BiIn3S4 [Cc, no. 9] / the Bethe-Salpeter equation for an X-ray absorption spectrum (on r²SCAN's bands) (remark: at one of S's 4 sites) / cross-section at the first peak of the S K edge by the Bethe-Salpeter equation 0.29 Mb
ErAgS2 [I41md] / the Bethe-Salpeter equation for an X-ray absorption spectrum (on r²SCAN's bands) (remark: at one of S's 2 sites) / cross-section at the first peak of the S K edge by the Bethe-Salpeter equation 0.19 Mb
Sm3CuSiS7 [P6_3, no. 173], element: S, site: S3 / the Bethe-Salpeter equation for an X-ray absorption spectrum (on r²SCAN's bands) (remark: at one of S's 3 sites) / cross-section at the first peak of the S K edge by the Bethe-Salpeter equation 0.23 Mb
ThP2S6 [P42/m] / the Bethe-Salpeter equation for an X-ray absorption spectrum (on r²SCAN's bands) (remark: at one of S's 2 sites) / cross-section at the first peak of the S K edge by the Bethe-Salpeter equation 0.33 Mb
Bi4SnS7 [P-3m1, no. 164] / the Bethe-Salpeter equation for an X-ray absorption spectrum (on r²SCAN's bands) / cross-section at the first peak of the S K edge by the Bethe-Salpeter equation 0.44 Mb
Al5As3S3 [Pmm2, no. 25] / the Bethe-Salpeter equation for an X-ray absorption spectrum (on r²SCAN's bands) (remark: at one of S's 2 sites) / cross-section at the first peak of the S K edge by the Bethe-Salpeter equation 0.28 Mb
CsPO2S [P-1, no. 2] / the Bethe-Salpeter equation for an X-ray absorption spectrum (on r²SCAN's bands) (remark: at one of S's 2 sites) / cross-section at the first peak of the S K edge by the Bethe-Salpeter equation 0.29 Mb
Ag2HgGeSe2S2 [C2, no. 5] / the Bethe-Salpeter equation for an X-ray absorption spectrum (on r²SCAN's bands) / cross-section at the first peak of the S K edge by the Bethe-Salpeter equation 0.20 Mb
Ba2Cu3VS6 [C2/c] / the Bethe-Salpeter equation for an X-ray absorption spectrum (on r²SCAN's bands) / cross-section at the first peak of the S K edge by the Bethe-Salpeter equation 0.27 Mb
LiAuS [Fddd] / the Bethe-Salpeter equation for an X-ray absorption spectrum (on r²SCAN's bands) / cross-section at the first peak of the S K edge by the Bethe-Salpeter equation 0.28 Mb
Zn3BeS4 [I-42m, no. 121] / the Bethe-Salpeter equation for an X-ray absorption spectrum (on r²SCAN's bands) / cross-section at the first peak of the S K edge by the Bethe-Salpeter equation 0.27 Mb
As2S5 [Fdd2] / the Bethe-Salpeter equation for an X-ray absorption spectrum (on r²SCAN's bands) / cross-section at the first peak of the S K edge by the Bethe-Salpeter equation 0.54 Mb